Computed values

crystal & case & functional & remark & result \\
\hline
gaseous MnCl(CO) & name: carbonylchloromanganese & ωB97M-V//ωB97X-D3(BJ) & not checked against measurements; spin-contaminated & EA (vertical) 1.20 eV \\
gaseous Ir(C2H4) & name: (ethylene)iridium & ωB97M-V//ωB97X-D3(BJ) & not checked against measurements; unsure, as CCSD(T) disagrees; spin-contaminated & EA (vertical) 0.41 eV \\
gaseous AlI3 & name: aluminium triiodide & CCSD(T)//ωB97X-D3(BJ) & not checked against measurements & EA (vertical) 0.30 eV; adiabatic electron affinity (AEA) 1.74 eV; VDE of the anion 2.62 eV \\
gaseous Mo(NtBu)(NMe2) & name: (tert-butylimido)(dimethylamido)molybdenum & PBE0-D3(BJ)//ωB97X-D3(BJ) & not checked against measurements & EA (vertical) 0.48 eV; adiabatic electron affinity (AEA) 0.57 eV; VDE of the anion 0.56 eV \\
gaseous ZrCl2I & name: dichloroiodozirconium & CCSD(T)//ωB97X-D3(BJ) & not checked against measurements; probably a little low, as the bonds to iodine come out too short & EA (vertical) 1.36 eV \\
gaseous SnCl2I2 & name: dichlorodiiodotin & PBE0-D3(BJ)//ωB97X-D3(BJ) & not checked against measurements; probably a little low, as the bonds to iodine come out too short & EA (vertical) 1.69 eV; VDE of the anion 3.39 eV \\
gaseous SnOI2 & name: diiodooxotin & B2GP-PLYP-D3(BJ)//ωB97X-D3(BJ) & not checked against measurements; probably a little low, as the bonds to iodine come out too short & EA (vertical) 1.72 eV; VDE of the anion 3.87 eV \\
gaseous CrI & name: chromium monoiodide & PBE0-D3(BJ)//ωB97X-D3(BJ) & not checked against measurements; probably a little low, as the bonds to iodine come out too short & EA (vertical) 1.25 eV \\
gaseous Ta(NH2) & name: amidotantalum & B2GP-PLYP-D3(BJ)//ωB97X-D3(BJ) & not checked against measurements; spin-contaminated & EA (vertical) 0.09 eV; adiabatic electron affinity (AEA) 0.13 eV; VDE of the anion 0.20 eV \\
gaseous AuI & name: gold monoiodide & CCSD(T)//ωB97X-D3(BJ) & not checked against measurements; probably a little low, as the bonds to iodine come out too short & EA (vertical) 1.96 eV; VDE of the anion 2.21 eV \\
gaseous CoOI2 & name: diiodooxocobalt & B2GP-PLYP-D3(BJ)//ωB97X-D3(BJ) & not checked against measurements; a ground state's spin is unsure; not a one-electron transition, so may not be a spectrum's first strong band; probably a little low, as the bonds to iodine come out too short & EA (vertical) 3.43 eV \\
gaseous SnHI & name: hydridoiodotin & r2SCAN-D4//ωB97X-D3(BJ) & not checked against measurements; probably a little low, as the bonds to iodine come out too short & EA (vertical) 1.49 eV; VDE of the anion 1.69 eV \\
gaseous NiF(dmap) & name: (1-dimethylamino-2-propoxo)fluoronickel & r2SCAN-D4//ωB97X-D3(BJ) & not checked against measurements; the double hybrid and the other functionals disagree & EA (vertical) 0.51 eV \\
gaseous PdF4 & name: palladium tetrafluoride & ωB97M-V//ωB97X-D3(BJ) & not checked against measurements & EA (vertical) 5.80 eV; adiabatic electron affinity (AEA) 6.29 eV; VDE of the anion 6.53 eV \\
gaseous V(NMe2)2 & name: bis(dimethylamido)vanadium & B2GP-PLYP-D3(BJ)//ωB97X-D3(BJ) & not checked against measurements & EA (vertical) -0.04 eV \\
gaseous Ni(CO)2(py) & name: dicarbonyl(pyridine)nickel & B2GP-PLYP-D3(BJ)//ωB97X-D3(BJ) & not checked against measurements & EA (vertical) 0.25 eV; adiabatic electron affinity (AEA) 0.58 eV; VDE of the anion 0.64 eV \\
gaseous BrO2 & name: bromine dioxide & ωB97M-V//ωB97X-D3(BJ) & not checked against measurements & EA (vertical) 2.25 eV; adiabatic electron affinity (AEA) 2.53 eV; VDE of the anion 2.71 eV \\
gaseous Ni(O2CH) & name: (formato)nickel & r2SCAN-D4//ωB97X-D3(BJ) & not checked against measurements; the double hybrid and the other functionals disagree & EA (vertical) 1.08 eV \\
gaseous FeCp(NH2) & name: amido(cyclopentadienyl)iron & B2GP-PLYP-D3(BJ)//ωB97X-D3(BJ) & not checked against measurements; spin-contaminated; an electronic state is unsure & EA (vertical) -0.17 eV; adiabatic electron affinity (AEA) -0.01 eV; VDE of the anion 0.10 eV \\
gaseous TaCl3I & name: trichloroiodotantalum & B2GP-PLYP-D3(BJ)//ωB97X-D3(BJ) & not checked against measurements; probably a little low, as the bonds to iodine come out too short & EA (vertical) 1.61 eV; VDE of the anion 2.18 eV \\
gaseous C5F10O & name: perfluoro(3-methyl-2-butanone) & ωB97M-V//ωB97X-D3(BJ) & not checked against measurements & EA (vertical) 0.76 eV; VDE of the anion 2.34 eV \\
gaseous CuCl2 & name: copper dichloride & r2SCAN-D4//ωB97X-D3(BJ) & not checked against measurements; the double hybrid and the other functionals disagree & EA (vertical) 3.77 eV; adiabatic electron affinity (AEA) 3.77 eV; VDE of the anion 3.91 eV \\
gaseous Si(SiH3)2 & name: bis(silyl)silicon & ωB97M-V//ωB97X-D3(BJ) & not checked against measurements & EA (vertical) 1.67 eV; adiabatic electron affinity (AEA) 1.95 eV; VDE of the anion 2.12 eV \\
gaseous FeH(CO)4 & name: tetracarbonylhydridoiron & ωB97M-V//ωB97X-D3(BJ) & not checked against measurements; the double hybrid and the other functionals disagree & EA (vertical) 1.55 eV; adiabatic electron affinity (AEA) 2.22 eV; VDE of the anion 2.96 eV \\
gaseous LaF2 & name: lanthanum difluoride & r2SCAN-D4//ωB97X-D3(BJ) & not checked against measurements & EA (vertical) 0.75 eV \\
gaseous IrI(CO)3 & name: tricarbonyliodoiridium & B2GP-PLYP-D3(BJ)//ωB97X-D3(BJ) & not checked against measurements; probably a little low, as the bonds to iodine come out too short & EA (vertical) 1.35 eV; VDE of the anion 2.28 eV \\
gaseous SnMeI & name: iodo(methyl)tin & CCSD(T)//ωB97X-D3(BJ) & not checked against measurements; probably a little low, as the bonds to iodine come out too short & EA (vertical) 1.19 eV; VDE of the anion 1.41 eV \\
gaseous RhOCl & name: chlorooxorhodium & B2GP-PLYP-D3(BJ)//ωB97X-D3(BJ) & not checked against measurements; spin-contaminated & EA (vertical) 2.31 eV \\
gaseous CHI & name: iodomethylene & ωB97M-V//ωB97X-D3(BJ) & not checked against measurements; a ground state's spin is unsure & EA (vertical) 1.44 eV; adiabatic electron affinity (AEA) 1.69 eV \\
gaseous MoI3 & name: molybdenum triiodide & PBE0-D3(BJ)//ωB97X-D3(BJ) & not checked against measurements; probably a little low, as the bonds to iodine come out too short & EA (vertical) 2.40 eV; VDE of the anion 3.20 eV \\
gaseous WHF & name: fluorohydridotungsten & B2GP-PLYP-D3(BJ)//ωB97X-D3(BJ) & not checked against measurements; spin-contaminated & EA (vertical) 1.00 eV \\
gaseous ReO3F & name: fluorotrioxorhenium & ωB97M-V//ωB97X-D3(BJ) & not checked against measurements; unsure, as CCSD(T) disagrees & EA (vertical) 1.31 eV; VDE of the anion 3.00 eV \\